First-principles data

1. BeP2 [P41212]: LDA (remark: doubtful: it includes the strain energy of another functional's geometry) formation energy from the elements -0.33 eV atom⁻¹
2. tetragonal lithium yttrium fluoride [I41/a]: WC formation energy from the elements -3.91 eV atom⁻¹
3. Mg6Pd2Zn [P-3m1]: TM (remark: doubtful: it includes the strain energy of another functional's geometry) formation energy from the elements -0.29 eV atom⁻¹
4. Ba3Mg6Pt3AgAu2 [Fmm2]: PBEsol formation energy from the elements -0.59 eV atom⁻¹